DFT results

compound & system & functional & remark & result \\
\hline
orthorhombic PtSi(100)/hexagonal AlN(10-10) Schottky contact & - & r2SCAN+rVV10 with HSE06 band edges & this method failed a lab check: a barrier's change between two metals on one substrate & electron barrier 3.03 eV; hole barrier 2.61 eV \\
ScAg on AlGaN2(0001) & - & r2SCAN with HSE06 band edges & this method failed its lab check & electron barrier 0.86 eV; hole barrier 3.33 eV \\
bcc Li(110)/trigonal BeF$_2$(10-10) Schottky contact & - & r2SCAN+rVV10 with HSE06 band edges & this method failed a lab check: a barrier's change between two metals on one substrate & electron barrier 2.69 eV; hole barrier 8.37 eV \\
a-Ta$_{0.7}$Ga$_{0.3}$O$_{2.2}$/4H-SiC stack & - & r2SCAN with hybrid band edges & a learned potential made the glass; this method failed a lab check: barrier for electrons & electron barrier 0.541 eV \\
graphite contact to 1L-arsenene & - & r2SCAN+rVV10 with HSE06 band edges & this method failed a lab check: a barrier's change between two contacts, against spectra & electron barrier 1.03 eV; hole barrier 1.075 eV \\
orthorhombic FeB(110)/monoclinic ZrO$_2$(111) Schottky contact & - & r2SCAN+rVV10 with HSE06 band edges & this method failed a lab check: a barrier's change between two metals on one substrate & electron barrier 1.83 eV; hole barrier 3.37 eV \\
orthorhombic PtSi(100)/monoclinic PrNbO$_4$(010) Schottky contact & - & r2SCAN+rVV10 with HSE06 band edges & this method failed a lab check: a barrier's change between two metals on one substrate; 4f levels left out & electron barrier 0.78 eV; hole barrier 4.46 eV \\
In(101) contact to 1L-GaTe & - & r2SCAN+rVV10 with HSE06 band edges & this method failed a lab check: a barrier's change between two contacts, against spectra & electron barrier 0.415 eV; hole barrier 1.708 eV \\
PtSb on Si(111) & - & r2SCAN with HSE06 band edges & this method failed its lab check & electron barrier 0.72 eV; hole barrier 0.40 eV \\
amorphous Si0.6Al0.4O1.8 on InAs & - & r2SCAN with hybrid band edges & a learned potential made the glass; this method failed its lab check & electron barrier 5.133 eV; hole barrier 3.338 eV \\
substitutional S at the Al(001)/Si(001) interface, on the Si site & 1.69×10¹⁴ per cm² & HSE06 & a lone dopant may differ; an idealized interface; the same calculation in r2SCAN failed its lab check & electron barrier 0.39 eV; hole barrier 0.76 eV \\
hexagonal YCu$_5$(10-10)/anti-PbCl2-type Cs$_2$S(101) Schottky contact & - & r2SCAN+rVV10 with HSE06 band edges & this method failed a lab check: a barrier's change between two metals on one substrate & electron barrier 1.71 eV; hole barrier 1.51 eV \\
Zr in place of Co at the interface of CoSi2(001) on Si(001), with half a plane of Co & 1.69×10¹⁴ per cm² & HSE06 & another sort of site lies lower; a lone dopant may differ; an idealized interface; the same calculation in r2SCAN failed its lab check & electron barrier 0.24 eV; hole barrier 0.92 eV \\
cubic HoTe(100)/tetragonal Rb$_2$CaH$_4$(001) Schottky contact & - & r2SCAN+rVV10 with HSE06 band edges & this method failed a lab check: a barrier's change between two metals on one substrate; 4f levels left out & electron barrier 0.35 eV; hole barrier 4.07 eV \\
Os on 6H-SiC(0001) & - & r2SCAN with HSE06 band edges & this method failed its lab check & electron barrier 1.86 eV; hole barrier 1.05 eV \\
orthorhombic Cr$_3$C$_2$(001)/cubic CaO(100) Schottky contact & - & r2SCAN+rVV10 with HSE06 band edges & this method failed a lab check: a barrier's change between two metals on one substrate & electron barrier 1.54 eV; hole barrier 3.78 eV \\